Simulation summary

crystal	space group	system	method	remark	highest-frequency Γ mode without LO–TO splitting [cm^-1]
hcp copper	P6_3/mmc	under an applied pressure of 9 GPa	GGA-PBEsol	without LO-TO splitting	292
HfZr	Cm	-	PET-MAD-S 1.6 (machine-learned potential)	without LO-TO splitting	170